optB88-vdW//rev-vdW-DF2 predicts that the dissociation of adsorbed RuO4 into adsorbed RuO3 and O on CO-precovered Ru(0001) (5.9 CO per nm²) (1.02 nm² cell) (remark: the same calculation in rev-vdW-DF2 missed its lab check on clean surfaces' barriers; the clean surface's value is doubtful) has a transition-state energy relative to that on the clean surface, both referenced to the gas phase of 0.62 eV. optB88-vdW//rev-vdW-DF2 predicts that the reaction Rh(acac)(cod)* → Rh(cod)* + acac* on Rh(111) precovered with 10.2 H per nm² (1.57 nm² cell, acac: acetylacetonate, cod: 1,5-cyclooctadiene) (remark: the same calculation in rev-vdW-DF2 missed its lab check on clean surfaces' barriers; DFT didn't follow the whole path; the clean surface's value is doubtful) has a transition-state energy relative to that on the clean surface, both referenced to the gas phase of 0.35 eV. r2SCAN+rVV10//rev-vdW-DF2 gives MoOCl4* → MoOCl3* + Cl* on Mo(110) precovered with 5.3 Cl/nm² (1.12 nm² cell) (remark: the same calculation in rev-vdW-DF2 missed its lab check on clean surfaces' barriers; the layer rearranges into a higher form than its reference, and a lower one may exist; the clean surface's value is doubtful) a transition-state energy relative to that on the clean surface, both referenced to the gas phase of 1.92 eV. r2SCAN+rVV10//rev-vdW-DF2 predicts that the reaction MoO2Cl2* + H* → MoO2Cl* + HCl* on Si-terminated tetragonal MoSi2(112) precovered with 7.3 H per nm² (1.24 nm² cell) (remark: the same calculation in rev-vdW-DF2 missed its lab check on clean surfaces' barriers; the barrier may be far too high, as the path may not begin at the reactant's lowest pose; the surface itself rearranges; the layer rearranges into a higher form than its reference, and a lower one may exist; the clean surface's value is doubtful) has a transition-state energy relative to that on the clean surface, both referenced to the gas phase of 1.08 eV. rev-vdW-DF2 gives O2* → 2 O* on acac-precovered Ir(111) (3.1 acac/nm²) (1.61 nm² cell, acac: acetylacetonate) (remark: this method missed its lab check on clean surfaces' barriers; the layer has a lower arrangement that the search missed; the barrier may be far too high, as the path may not begin at the reactant's lowest pose; counts from the reactant's rearranged layer; the top may be too high, as its layer is in a higher form than the reactant's; the search may have missed a lower arrangement of the layer; the clean surface's cell may differ in width) a transition-state energy relative to that on the clean surface, both referenced to the gas phase of 0.38 eV. r2SCAN+rVV10//rev-vdW-DF2 predicts that the reaction Al(CH3)3* → Al(CH3)2* + CH3* on Al-terminated θ-CuAl2(001) precovered with 2.2 dmap per nm² (1.83 nm² cell, dmap: 1-dimethylamino-2-propoxide) (remark: the same calculation in rev-vdW-DF2 missed its lab check on clean surfaces' barriers; the surface itself rearranges; the layer rearranges into a higher form than its reference, and a lower one may exist; getting through the layer probably has a higher barrier; it binds differently on the clean surface; the clean surface's cell may differ in width) has a transition-state energy relative to that on the clean surface, both referenced to the gas phase of 0.64 eV. optB88-vdW//rev-vdW-DF2 predicts that the reaction SiH4* → SiH3* + H* on Co/Si-terminated CoSi(100) precovered with 8.5 Cl per nm² (1.17 nm² cell) (remark: the same calculation in rev-vdW-DF2 missed its lab check on clean surfaces' barriers; the surface itself rearranges; it binds differently on the clean surface; the clean surface's value is doubtful) has a transition-state energy relative to that on the clean surface, both referenced to the gas phase of 1.69 eV.